Calculations on Ge2Sn3C3 (space group Pm) (uniaxial strain ∥ [100]: -0.75%) with r2SCAN yield a lattice constant a of 5.290 Å, a lattice constant b of 3.678 Å, a lattice constant c of 7.336 Å, a density of 6.254 g/cm³, a mean distance to the nearest neighbour of 1.971 Å and a shortest distance from C to its first shell of neighbours of 1.539 Å. Calculations on Te (space group P21) with rev-vdW-DF2 yield a shortest distance from Te to another atom of 2.868 Å. Calculations on NbAg3O4 (space group I-42m) with HSE06 yield a volume of 16.7 Å³ per atom. Calculations on Co2RuFeY4 (space group Pm) (under biaxial strain of +1.5% in the (010) plane, other dimensions fixed) with r2SCAN yield a density of states within about 0.2 eV of the Fermi level of 0.821 states/eV per atom, a spin polarisation near the Fermi level of -39.82 % and a largest spin moment on one atom of 2.237 μB. With MACE-MPA-0 (machine-learned potential), we obtain for SnMnTl2Te4 (space group I-42m) (under biaxial strain of +2% in the (001) plane, other dimensions fixed) an energy relative to the unstrained cell of 3.439 meV/atom and a mean in-plane stress, positive in tension of 0.768 GPa. Calculations on Cu2ScLaO4 (space group P-3m1) with DSH yield a calculated band gap of 4.45 eV. With vdW-DF3-opt2, we obtain for PbZn2SeTe2 (space group P3m1) (at 2 GPa) a volume of 29.8 Å³ per atom. With HSE06, we obtain for huntite-type Al3YB4O12 (pressurized to 16 GPa) a change in volume of -6.864 %. Calculations on Sr2IrZn (space group P21/m) with LDA (remark: doubtful: it includes the strain energy of another functional's geometry) yield an energy of formation of -0.20 eV per atom. With vdW-DF-cx, we obtain for HgV (space group Pm-3m) (remark: not the ground state) a calculated band gap of 0.00 eV. With HSE06, we obtain for GaNb2 (space group I4/mmm) a volume of 17.0 Å³ per atom. With PET-OMat-S (machine-learned potential), we obtain for AlFe2Sc2 (space group Immm) an energy of formation of -0.29 eV per atom. With PBEsol, we obtain for ZnCo8Nb3 (space group P3m1) a volume of 12.0 Å³ per atom. With mBEEF, we obtain for CuAlPt2W2 (space group P21/m) a density of states within about 0.4 eV of the Fermi level of 0.522 states/eV per atom. With HSE06+D3(BJ), we obtain for C8H5FN2O6 (space group P-1) a calculated band gap of 3.93 eV. With PBEsol, we obtain for InKCl3 (space group R-3) an elastic Debye temperature of 152.9 K.